[binary-encounter-Bethe (BEB) theory on G0W0 levels//ωB97X-D3(BJ)] gaseous InCl2(SMe), name: dichloro(methanethiolato)indium (remark: not checked against measurements): total electron-impact ionization cross section at 10 eV = 0.0181 Å², total electron-impact ionization cross section at 12 eV = 0.574 Å², total electron-impact ionization cross section at 15 eV = 2.98 Å², total electron-impact ionization cross section at 20 eV = 7.18 Å², total electron-impact ionization cross section at 30 eV = 12.6 Å², total electron-impact ionization cross section at 50 eV = 16.9 Å²
[binary-encounter-Bethe (BEB) theory on G0W0 levels//ωB97X-D3(BJ)] gaseous InMe2Br, name: bromodimethylindium (remark: not checked against measurements): total electron-impact ionization cross section at 10 eV = 0.0671 Å², total electron-impact ionization cross section at 12 eV = 1.16 Å², total electron-impact ionization cross section at 15 eV = 3.15 Å², total electron-impact ionization cross section at 20 eV = 6.77 Å², total electron-impact ionization cross section at 30 eV = 11.4 Å², total electron-impact ionization cross section at 50 eV = 14.9 Å²
[binary-encounter-Bethe (BEB) theory on Hartree-Fock orbitals with an ωB97M-V threshold] gaseous Pt(CO)3(NH3), name: amminetricarbonylplatinum (remark: not checked against measurements): total electron-impact ionization cross section at 10 eV = 0.377 Å², total electron-impact ionization cross section at 12 eV = 1.15 Å², total electron-impact ionization cross section at 15 eV = 2.53 Å²
[binary-encounter-Bethe (BEB) theory on G0W0 levels//ωB97X-D3(BJ)] gaseous GeMe3(vinyl), name: trimethyl(vinyl)germane (remark: not checked against measurements): total electron-impact ionization cross section at 10 eV = 0.0247 Å², total electron-impact ionization cross section at 12 eV = 0.821 Å², total electron-impact ionization cross section at 15 eV = 2.77 Å², total electron-impact ionization cross section at 20 eV = 7.26 Å², total electron-impact ionization cross section at 30 eV = 13.5 Å², total electron-impact ionization cross section at 50 eV = 18.1 Å²
[binary-encounter-Bethe (BEB) theory on G0W0 levels//ωB97X-D3(BJ)] gaseous TeO, name: tellurium monoxide (remark: not checked against measurements): total electron-impact ionization cross section at 10 eV = 0.105 Å², total electron-impact ionization cross section at 12 eV = 0.518 Å², total electron-impact ionization cross section at 15 eV = 1.49 Å², total electron-impact ionization cross section at 20 eV = 2.95 Å², total electron-impact ionization cross section at 30 eV = 4.85 Å², total electron-impact ionization cross section at 50 eV = 6.25 Å²
[binary-encounter-Bethe (BEB) theory on Hartree-Fock orbitals with an ωB97M-V threshold] gaseous Pd(NH2)(hfac), name: amido(hexafluoroacetylacetonato)palladium (remark: not checked against measurements): total electron-impact ionization cross section at 10 eV = 0.0886 Å², total electron-impact ionization cross section at 12 eV = 0.474 Å², total electron-impact ionization cross section at 15 eV = 1.42 Å², total electron-impact ionization cross section at 20 eV = 3.99 Å², total electron-impact ionization cross section at 30 eV = 10.3 Å², total electron-impact ionization cross section at 50 eV = 17.6 Å²
[binary-encounter-Bethe (BEB) theory on G0W0 levels//ωB97X-D3(BJ)] gaseous SnHEt3, name: triethylhydridotin (remark: not checked against measurements): total electron-impact ionization cross section at 10 eV = 0.157 Å², total electron-impact ionization cross section at 12 eV = 1.06 Å², total electron-impact ionization cross section at 15 eV = 3.60 Å², total electron-impact ionization cross section at 20 eV = 9.21 Å², total electron-impact ionization cross section at 30 eV = 16.9 Å², total electron-impact ionization cross section at 50 eV = 22.6 Å²
[binary-encounter-Bethe (BEB) theory on G0W0 levels//ωB97X-D3(BJ)] gaseous TeH(NMe2), name: (dimethylamido)hydridotellurium (remark: not checked against measurements): total electron-impact ionization cross section at 10 eV = 0.714 Å², total electron-impact ionization cross section at 12 eV = 1.73 Å², total electron-impact ionization cross section at 15 eV = 3.51 Å², total electron-impact ionization cross section at 20 eV = 6.77 Å², total electron-impact ionization cross section at 30 eV = 11.1 Å², total electron-impact ionization cross section at 50 eV = 14.1 Å²
[binary-encounter-Bethe (BEB) theory on G0W0 levels//ωB97X-D3(BJ)] gaseous TeCl(NiPr2), name: chloro(diisopropylamido)tellurium (remark: not checked against measurements): total electron-impact ionization cross section at 10 eV = 0.799 Å², total electron-impact ionization cross section at 12 eV = 1.92 Å², total electron-impact ionization cross section at 15 eV = 5.26 Å², total electron-impact ionization cross section at 20 eV = 11.9 Å², total electron-impact ionization cross section at 30 eV = 21.1 Å², total electron-impact ionization cross section at 50 eV = 27.9 Å²
[binary-encounter-Bethe (BEB) theory on G0W0 levels//ωB97X-D3(BJ)] gaseous NEtMe2, name: ethyldimethylamine (remark: not checked against measurements): total electron-impact ionization cross section at 10 eV = 0.216 Å², total electron-impact ionization cross section at 12 eV = 0.525 Å², total electron-impact ionization cross section at 15 eV = 1.73 Å², total electron-impact ionization cross section at 20 eV = 4.93 Å², total electron-impact ionization cross section at 30 eV = 9.76 Å², total electron-impact ionization cross section at 50 eV = 13.7 Å²
[binary-encounter-Bethe (BEB) theory on G0W0 levels//ωB97X-D3(BJ)] gaseous MoMeCl, name: chloro(methyl)molybdenum (remark: not checked against measurements): total electron-impact ionization cross section at 10 eV = 0.422 Å², total electron-impact ionization cross section at 12 eV = 1.33 Å², total electron-impact ionization cross section at 15 eV = 3.44 Å², total electron-impact ionization cross section at 20 eV = 6.63 Å², total electron-impact ionization cross section at 30 eV = 10.5 Å², total electron-impact ionization cross section at 50 eV = 13.1 Å²
[binary-encounter-Bethe (BEB) theory on Hartree-Fock orbitals with an ωB97M-V threshold] gaseous Co(SiH3)(CO)2, name: dicarbonyl(silyl)cobalt (remark: not checked against measurements; its ionization threshold is unsure; a ground state's spin is unsure): total electron-impact ionization cross section at 10 eV = 0.426 Å², total electron-impact ionization cross section at 12 eV = 0.996 Å²